Calculated properties

ordered Hf0.5Zr0.5O2 (Pc), complex of a C-for-O substitution and a F-for-O substitution, polar orthorhombic phase, Hf and Zr in alternate (001) planes, charge -2, spin 1/2, on the O site with 1 Hf and 2 Zr at a mean 2.11 Å and the O site with 2 Hf and 2 Zr at a mean 2.19 Å, about C1 symmetry, nucleus: Zr with 6 O at 2.11 to 2.43 Å and 1 F at 2.14 Å, with the most spin by DD-PBE0 on HSE06 geometries (remark: hardly checked against measurements for such a metal; the orbital term is left out, and may be large; the isotropic part lacks core polarization) => axial ⁹¹Zr hyperfine coupling b (A∥ = a + 2b) -12.2 MHz
monoclinic HfO2 (P2_1/c), Lu-for-Hf substitution, spin-1 center in the +1 charge state, symmetry close to C1 by DD-PBE0 on HSE06 geometries (remark: a lower, rearranged state exists) => net spin on all the Hf atoms -0.07 electrons, net spin on all the Lu atoms 0.00 electrons, net spin on all the O atoms 2.07 electrons
alpha-Al2O3, complex of a C-for-O substitution and a La-for-Al substitution, charge -1, spin 1/2, about C1 symmetry, nucleus: La with 7 O at 2.15 to 3.03 Å and 1 C at 2.32 Å, part of the defect, 2.32 Å from the atom with the most spin by DD-PBE0 on HSE06 geometries (remark: the isotropic part lacks core polarization) => isotropic ¹³⁹La hyperfine coupling a 554 MHz, axial ¹³⁹La hyperfine coupling b (A∥ = a + 2b) 58.6 MHz
initially bare Si(111), with adatoms and rest atoms (2×2), after adsorbing 15.6 F per nm², reaction 1/2 F2(g) → F(surface), 1.53 nm² cell by HSE06//r²SCAN+rVV10 (remark: r2SCAN+rVV10 missed its lab check on metals; a rebuilt layer, which a real surface needn't reach) => mean reaction energy (from zero up to this coverage) -4.35 eV, mean reaction energy (from 11.7 per nm² up to this coverage) -3.61 eV
monoclinic InGaZnO4 (P2/m), complex of an Al-for-Zn substitution and a missing Ga atom, ordered-cation model, N↑ − N↓ equivalent to 1 μB at q = +1 and 0 μB at q = 0 by r2SCAN meta-GGA (remark: one charge is never the lowest (negative U); the spin is unsure; such values missed their lab check) => effective phonon energy (charge +1, along the +1/0 configuration coordinate) 18 meV, relaxation energy (charge 0, from the geometry of charge +1) 1.34 eV, Huang Rhys factor (charge 0, from the geometry of charge +1) 60, effective phonon energy (charge 0, along the +1/0 configuration coordinate) 19 meV
aqueous oxidation of the Si-Si bond of Si(NH2)3-SiH3 (a cluster model of silicon-rich nitride) by HO2⁻, explicit solvation by 3 extra waters, 1 molar etchant, oxidation in more than one elementary step by LC-ωPBE-D3(BJ)/SMD//B3LYP-D4 (remark: this method missed its lab check; the change with temperature is unreliable) => log10 of the Eyring rate per bond in s⁻¹ (80 °C, 1 mol/L of etchant) 3.7
cubic HfN (Fm-3m), isolated 1.69 nm thick (111) slab, 13 atomic layers thick, Hf-terminated top and bottom, current in the [1-21] direction at 300 K by PBEsol on rescaled r²SCAN geometries (remark: not checked against measurements; functionals differ widely on its moments) => ballistic conductance per width (Fermi level shifted by -0.2 eV) 16.0 G₀/nm, ballistic conductance per width (Fermi level shifted by -0.1 eV) 17.2 G₀/nm, ballistic conductance per width (Fermi level shifted by +0.1 eV) 18.6 G₀/nm, ballistic conductance per width (Fermi level shifted by +0.2 eV) 16.5 G₀/nm
acetic acid molecule adsorbed on the bare (100) surface of TiC, adsorbed without dissociation, 0.82/nm² by r²SCAN+rVV10 => deformation energy of the surface 0.12 eV, deformation energy of the adsorbate 0.16 eV, interaction energy of the deformed adsorbate and surface -1.38 eV, nonlocal dispersion term of the adsorption energy -0.24 eV
Zn-for-Co substitution at the coincidence-site-lattice interface of CoSi2(111) (Si-terminated) and TaN(0001) (WC-type, Ta-terminated), solute in place of Co, 1.1 Å away from the interface plane, areal density one solute per 0.86 nm², 7:12 cell matching, rotation angle 10.9°, TaN in-plane strains of -2.2% and -2.2% by r2SCAN meta-GGA (remark: not checked against measurements; an idealized interface, with no sites tried inside the TaN) => segregation energy from a substitutional site in bulk CoSi2 (negative if bound) -0.08 eV
single adsorbed manganese atom on (110)-oriented molybdenum strained 3% in biaxial tension by DFT (PBEsol) (remark: the same calculation in r2SCAN+rVV10 missed its lab check on metal adatoms) => adsorption energy from the free atom (negative if bound) -3.714 eV
crystalline InP (F-43m) containing 6.25 Sn_In impurities per hundred In sites (1.2×10²¹ cm⁻³), ordered doping with neutral centers, lattice parameters constrained to undoped r2SCAN+rVV10 values, excluding spin-orbit coupling by HSE06 on r²SCAN geometries (remark: not checked against measurements; unreliable, as the coarse k-mesh may polarize the carriers falsely) => spin splitting of the valence band edge (minority minus majority) 0.021 eV, spin splitting of the conduction band edge (minority minus majority) 0.102 eV
A-La2O3, complex of a F-for-O substitution and a Si-for-La substitution, charge +2, at a 6-fold site of O, Cs symmetry, local vibrational mode: the 4th highest of 4, mainly a stretch of O-Si by r2SCAN meta-GGA (remark: its lab check passed, but had no case like this) => isotope shift of the harmonic wavenumber (³⁰Si in place of ²⁸Si at the defect's Si) -10.1 cm-1